Q: What does r2SCAN+rVV10 give for amorphous Zn2SnO4 (remark: a learned potential made the glass; this method failed its lab check; its conductivities tend to be low)?
A: The κAF(600 K) is 0.906 W m⁻¹ K⁻¹.

Q: What does r2SCAN+rVV10 give for Zr0.54Si0.35Hf0.11Ox glass (remark: a learned potential made the glass; this method failed its lab check; its conductivities tend to be low)?
A: The κAF(600 K) is 0.983 W m⁻¹ K⁻¹.

Task: estimate the r2SCAN+rVV10 result for amorphous Si58Zn27La15 oxide (remark: a learned potential made the glass; this method failed its lab check; its conductivities tend to be low).
Answer: κAF(100 K) 0.363 W m⁻¹ K⁻¹, κAF(150 K) 0.471 W m⁻¹ K⁻¹, κAF(200 K) 0.544 W m⁻¹ K⁻¹, κAF(250 K) 0.597 W m⁻¹ K⁻¹, κAF(400 K) 0.693 W m⁻¹ K⁻¹ and κAF(500 K) 0.729 W m⁻¹ K⁻¹

Q: What does r2SCAN+rVV10 give for Ta0.52Ba0.19Ti0.17Nb0.12O2.13 glass (remark: a learned potential made the glass; this method failed its lab check; its conductivities tend to be low)?
A: The κAF(600 K) is 0.737 W m⁻¹ K⁻¹.

Task: estimate the r2SCAN+rVV10 result for Se0.34As0.27Ge0.21Si0.18 glass (remark: a learned potential made the glass; this method failed its lab check; its conductivities tend to be low).
Answer: κAF(600 K) 0.191 W m⁻¹ K⁻¹

Q: What does r2SCAN+rVV10 give for silicon aluminum calcium oxynitride glass (Si0.44Al0.33Ca0.23O0.642N0.642) (remark: a learned potential made the glass; this method failed its lab check; its conductivities tend to be low)?
A: The κAF(600 K) is 1.32 W m⁻¹ K⁻¹.

Task: estimate the r2SCAN+rVV10 result for amorphous Zr89Ta11 oxide (remark: a learned potential made the glass; this method failed its lab check; its conductivities tend to be low).
Answer: κAF(100 K) 0.468 W m⁻¹ K⁻¹, κAF(150 K) 0.674 W m⁻¹ K⁻¹, κAF(200 K) 0.823 W m⁻¹ K⁻¹, κAF(250 K) 0.927 W m⁻¹ K⁻¹, κAF(400 K) 1.09 W m⁻¹ K⁻¹ and κAF(500 K) 1.14 W m⁻¹ K⁻¹

Task: estimate the r2SCAN+rVV10 result for BNH glass (atomic ratio B:N:H = 46:16:38, ρ = 1.966 g/cm³) (remark: a learned potential made the glass; this method failed its lab check; its conductivities tend to be low).
Answer: κAF(600 K) 1.46 W m⁻¹ K⁻¹